First-principles data

single Li atom on suspended single-layer 1H-WSe₂ with one V_Se in the top face, at the transition state for crossing the sheet by r2SCAN+rVV10 (remark: the path crosses beside the opening) => sheet distortion energy (E_dist) 1.93 eV